Computed values

## NH3 adsorbed on the Ru (10-11) facet
detailed balance with unit sticking on r²SCAN+rVV10//rev-vdW-DF2 results
remark: the same calculation in rev-vdW-DF2 missed its lab check on binding energies
log10 k_des(200 °C) in s⁻¹: 2.0
log10 k_des(300 °C) in s⁻¹: 4.2
log10 k_des(400 °C) in s⁻¹: 5.7

## Cu (space group Fm-3m), Al-P pair (Al on Cu's site and P on Cu's site), 108-site supercell, 4.40 Å apart, on lattice sites 4.37 Å apart, sharing 2 host neighbours
RPBE on rescaled r²SCAN geometries results
remark: the same calculation in r2SCAN missed its lab check on indium's pairs in Cu and Ag; may not be converged with the k-mesh
binding energy E_b (positive values indicate an attractive interaction): 0.013 eV

## cubic scandium sesquioxide (space group Ia-3), B in an interstitial position
r2SCAN results
Bader charge of the B atom in charge state +3: 2.41 e
Bader charge of the B atom in charge state +1: 1.07 e
Bader charge of the B atom in charge state 0: 0.65 e
Bader charge of the B atom in charge state -1: 0.27 e

## isolated neutral Pd–Xe atom pair, pair energy minus the sum of the isolated-atom energies, lowest state found
scalar-relativistic LDA results
remark: not checked against measurements
pair potential V(r) at r = 0.35 Å: 9155.9 eV
pair potential V(r) at r = 0.4 Å: 6350.8 eV
pair potential V(r) at r = 0.45 Å: 4600.4 eV
pair potential V(r) at r = 0.5 Å: 3414.5 eV
pair potential V(r) at r = 0.6 Å: 1933.4 eV
pair potential V(r) at r = 0.7 Å: 1119.2 eV

## amorphous In-Ga oxide (In:Ga = 3:1), O atom (bonded to 2 In and 1 Ga; to 3 In and 1 Ga without the defect; 2.13 Å from the defect) at an O vacancy holding one H (charge +1; as H on metal; the missing O was bonded to 4 In; nearest metals In at 2.1 Å, In at 2.2 Å, In at 2.3 Å, In at 3.0 Å and Ga at 3.3 Å)
HSE06 on r²SCAN geometries results
remark: such values missed their lab check; a learned potential made the glass
¹⁷O quadrupolar coupling constant C_Q: 3.55 MHz

## loss of one H atom from adsorbed NH3 to the Al/Co-terminated CoAl(110) surface, leaving NH2* and H*
RPBE//rev-vdW-DF2 results
remark: not checked against measurements
reaction energy with each species adsorbed separately: -0.22 eV

## silicon at the coincidence-lattice interface of copper (111) with the nitrogen-terminated (0001) face of WC-type TaN, one impurity atom per 0.66 nm², near-coincidence match of 4:3 surface cells, in-plane rotation 30°, misfit accommodated by straining TaN -0.6% and -0.6%
r2SCAN results
remark: this method missed its lab check; an idealized interface, with no sites tried inside the TaN; the fracture surfaces are metastable
Rice-Wang strengthening energy per solute atom (positive = strengthening, negative = embrittling), solute remaining on the TaN surface: -0.83 eV
W_sep(segregated) − W_sep(clean) per unit area, solute on the TaN fracture surface: -0.20 J/m^2

## aminated monoclinic HfO2(001) (bridging NH2: 3.8 nm⁻², bridging OH: 3.8 nm⁻²), S atom (bonded to H and C, and to Hf of the surface; accepting an H bond from N) of intact adsorbed EtSH, surface coverage 0.95 nm⁻²
r²SCAN ΔSCF on r²SCAN+rVV10 geometries results
remark: its lab check passed, but had no case like this; the surface is metastable, as it has a lower form
S 2p3/2 binding energy (referenced to the vacuum level of the adsorbate-free surface, calibrated to one measured line): 168.58 eV

## H interstitial near where pseudomorphic Al0.25Ga0.75N meets the (0001) face of GaN, 2.5 Å into the Al0.25Ga0.75N from interface 1, the Ga face, (0001), of GaN against Al0.25Ga0.75N, bonded to 1 Ga + 1 N at charge +1, bonded to 1 Al + 2 Ga at charge -1
r2SCAN results
remark: one site in one model; shallow levels aren't counted; its depth differs with its charge
most stable defect charge state with the Fermi energy at the valence-band maximum of GaN: 1 e
stable charge state for the Fermi level at the GaN conduction band minimum: -1 e

## ZnO (zinc monoxide), Ni in an interstitial position, growth conditions chosen to minimise the dopant's formation energy, Ni chemical potential 0 eV referenced to the element
r²SCAN with HSE06 band edges results
remark: a lower state may be missing; not checked against measurements
defect formation energy at the valence band maximum (q = +2): -1.20 eV
defect formation energy at the valence band maximum (q = +1): 0.88 eV
defect formation energy at the valence band maximum (q = 0): 3.20 eV
formation energy with the Fermi level at midgap: 1.34 eV

## cation-codoped polar orthorhombic ZrO2 containing Y (6.25% of cation sites) and Nb (6.25% of cation sites), single-domain (001) epitaxial film at 0% in-plane biaxial strain, single Zr28Y2Nb2O64 SQS, 1 ∥ long axis, 3 ∥ polarization defined relative to the fluorite phase
PBEsol results
remark: not checked against measurements
stiffness matrix element C44: 79 GPa
stiffness matrix element C55: 80 GPa
stiffness matrix element C66: 116 GPa

## interstitial O2 molecule in amorphous In-Ga-Zn oxide (In:Ga:Zn = 10:1:1), void-edge site that at charge 0 holds triplet O2 bound end-on to Zn, O–Zn = 2.32 Å, distal O not bonded to a metal
HISS results
remark: a learned potential made the glass; not checked against measurements, and a related check on crystals missed; one site in one model
E_CBM - E(-2/0): 0.56 eV
E_CBM - E(-1/0): 0.71 eV
E_CBM - E(-2/-1): 0.41 eV

## amorphous Al2O3 with 7.2 OH/nm², isopropoxodimethylaluminium adsorbed on a full inhibitor layer of acetic acid (bound by AcOH + OH* → C2H3O2* + H2O; 5.4 per nm²), slab cell with a surface area of 1.11 nm²
transition-state theory on rev-vdW-DF2//r²SCAN+rVV10 results
remark: not checked against measurements; one patch of a glass that a learned potential made; the reference layer relaxed to a lower form; the slab has a lower form; with estimated vibrations
activation energy for molecular desorption from the Arrhenius equation at 250 °C: 1.20 eV
log10[k_des,mol (s⁻¹)] at 150 °C: 8.5
log10[k_des,mol (s⁻¹)] at 250 °C: 11.2
log10[k_des,mol (s⁻¹)] at 350 °C: 13.1

## InGaZnO4 quenched into the amorphous state at 3 K ps⁻¹, O atom (bonded to 1 In and 2 Ga; 2.86 Å from the defect) at an O vacancy holding two H (charge 0; as two H on metals; the missing O was bonded to 1 In, 1 Ga and 1 Zn; nearest metals Zn at 2.1 Å, In at 2.1 Å, Zn at 2.7 Å, Ga at 3.0 Å and Ga at 3.1 Å)
LAK on r²SCAN geometries results
remark: such values missed their lab check; a learned potential made the glass; the sign means little, as η is near 1
¹⁷O quadrupolar coupling constant C_Q: 3.38 MHz

## a-Si3N4 with 4.3 NH2/nm² and 4.3 NH/nm², bis(cyclopentadienyl)dihydridomolybdenum adsorbed on a full inhibitor layer of acetylacetone (enol) (bound by Hacac + NH2* → C5H7O2* + NH3; 3.4 per nm²), slab cell with a surface area of 1.16 nm²
transition-state theory on HSE06-D3(BJ)//r²SCAN+rVV10 results
remark: not checked against measurements; one patch of a glass that a learned potential made; the slab has a lower form; with estimated vibrations
activation energy for molecular desorption from the Arrhenius equation at 250 °C: 0.58 eV
log10[k_des,mol (s⁻¹)] at 150 °C: 10.1
log10[k_des,mol (s⁻¹)] at 250 °C: 11.4
log10[k_des,mol (s⁻¹)] at 350 °C: 12.3

## clean C54-TiSi2(001), MoO2Br2 adsorbed, slab cell with a surface area of 1.57 nm²
RPBE//r²SCAN+rVV10 results
remark: not checked against measurements; includes a rearrangement of the surface; the slab has a lower form
molecular adsorption energy (negative if bound): -3.72 eV